(11-20) Fe$_{5}$Si surface (space group P-3m1) by r2SCAN meta-GGA -> surface energy 2.27 J/m2
Ti4GeSi7 (space group I212121), (012) surface by r2SCAN meta-GGA -> surface energy 1.85 J/m2